Simulation summary

At the r²SCAN level, sodalite-type Li4Al3Si3O12Cl (remark: signs depend on the cell's orientation) shows a r41 Pockels coefficient of -0.12 pm/V. At the r²SCAN with spin–orbit coupling level, YCoIr (Imma, #74) shows a magneto-crystalline anisotropy energy density K_MCA of 1.08 MJ/m³, a MAE of 0.34 meV per magnetic atom, a magnetocrystalline anisotropy field μ₀H_A of 6.7 T, a magnetic hardness parameter κ of 2.89 and a theoretical maximum energy product of 32 kJ/m³. According to r²SCAN, RbCrOsO6 (P312, #149) has a principal EFG component V_zz at the Os site of 8.84 ×10²¹ V/m², a η_Q(Os) of 0.32, an unsigned quadrupole coupling constant (QCC) of Os of 184 MHz and a position of the highest-frequency peak in the osmium NQR spectrum of 93.4 MHz. At the r²SCAN with spin–orbit coupling level, GdAlO3 (Imma) shows a magneto-crystalline anisotropy energy density K_MCA of 0.0075 MJ/m³ and a MAE of 0.0024 meV per magnetic atom. At the r²SCAN with HSE06 band edges level, W on the Sb site (W_Sb) in BiSb3O9 (P21/m, #11) (Wyckoff position 2a at (0, 0, 0), chemical potentials set by the host's decomposition phases) (remark: further charges may be stable) shows a defect formation energy with E_F halfway between the VBM and CBM of -0.20 eV. At the HSE06 level, interstitial Ag in amorphous In2O3 (mean over sites) (remark: this method failed its lab check; a learned potential made the glass) shows an ε(3+/2+) − E_v of 1.30 eV, an E_c − ε(3+/2+) of 0.82 eV, an ε(2+/+) − E_v of 0.79 eV, an E_c − ε(2+/+) of 1.33 eV, an ε(3+/+) − E_v of 1.04 eV and an E_c − ε(3+/+) of 1.08 eV. According to r²SCAN, the 189Os nuclear gamma resonance (NGR) spectrum of KOsTeO6 (P312, #149) has a Mössbauer quadrupole coupling of osmium of 6.30 mm/s, a principal EFG component V_zz at the Os site of 8.85 ×10²¹ V/m² and a η_Q(Os) of 0.13. At the r²SCAN+rVV10 with HSE06 band edges level, a Hg interstitial (Hg_i) in ordered Mg0.5Hg0.5Te (I-42d, #122) (remark: further charges may be stable) shows an ε(2+/0) − E_v of 0.94 eV and an E_c − ε(2+/0) of 0.69 eV.